Calculated properties

Within DFT-PBEsol, ordered In<sub>0.2</sub>Ga<sub>0.8</sub>As (I-4m2) (-3% biaxial strain in the (110) plane) (remark: doubtful: the gap is so narrow that the bands may be inverted) is found to have a hole mass (harmonic mean over directions) of 0.045 m_e.
α-Ga<sub>4</sub>GeO<sub>8</sub> (C2/m) (at 3 GPa) was studied in DFT-PBE, where its hole mass (harmonic mean over directions) equals 3.192 m_e.
IrTaO<sub>4</sub> (P2<sub>1</sub>/c) (at 5 GPa) was studied in DFT-r2SCAN (remark: doubtful), where its hole mass (harmonic mean over directions) equals 1.158 m_e.
In<sub>2</sub>CuLiS<sub>4</sub> (I-4) was studied in DFT-r2SCAN, where its hole mass (harmonic mean over directions) equals 0.595 m_e.
Within vdW-DF-cx, ordered Sb<sub>2</sub>Se<sub>0.5</sub>S<sub>2.5</sub> (P2<sub>1</sub>/m) is found to have a hole mass (harmonic mean over directions) of 1.071 m_e.
Y<sub>2</sub>GeSiO<sub>7</sub> (Cm) was studied in DFT-PBEsol, where its hole mass (harmonic mean over directions) equals 2.829 m_e.
ordered Al<sub>0.5</sub>Ga<sub>1.5</sub>O<sub>3</sub> (R3) (+1.5% biaxial strain in the (0001) plane) was studied in r2SCAN+D3(BJ), where its hole mass (harmonic mean over directions) equals 1.630 m_e.
ordered Ge<sub>1.5</sub>Si<sub>1.5</sub>N<sub>4</sub> (P-6) (-1.6% biaxial strain in the (0001) plane) was studied in DFT-PBEsol (remark: doubtful), where its hole mass (harmonic mean over directions) equals 1.345 m_e.
Within DFT-PBEsol, ordered Mg<sub>0.2</sub>Cd<sub>0.2</sub>Hg<sub>0.6</sub>S (Imm2) is found to have a hole mass (harmonic mean over directions) of 0.151 m_e, a shear modulus (Hill average) of 16.52 GPa, a Young's modulus (Hill average) of 45.36 GPa, a Poisson's ratio (Hill average) of 0.373 and a longitudinal speed of sound in a polycrystal of 3.670 km/s.
ordered CdAl<sub>0.5</sub>In<sub>1.5</sub>O<sub>4</sub> (R-3m) was studied in DFT-PBE (remark: doubtful), where its hole mass (harmonic mean over directions) equals 1.605 m_e.
Within DFT-r2SCAN, InLuO<sub>3</sub> (R-3c) is found to have a hole mass (harmonic mean over directions) of 0.843 m_e.
Within vdW-DF-C09, Al<sub>5</sub>InAs<sub>6</sub> (Pmm2) is found to have a hole mass (harmonic mean over directions) of 0.376 m_e.
ScB7N8 (Cmm2) was studied in PBE+D3(BJ), where its hole mass (harmonic mean over directions) equals 1.957 m_e.
Within DFT-r2SCAN, Os<sub>2</sub>Si<sub>3</sub> (osmium sesquisilicide) (Pbcn) is found to have a hole mass (harmonic mean over directions) of 0.264 m_e.
SnHfO<sub>4</sub> (Pmc2<sub>1</sub>) (on the lattice of HfTiO4) was studied in DFT-PBEsol (remark: doubtful), where its hole mass (harmonic mean over directions) equals 5.359 m_e.
Within PBE+rVV10L, NaLuSSe (I4<sub>1</sub>md) is found to have a hole mass (harmonic mean over directions) of 0.514 m_e.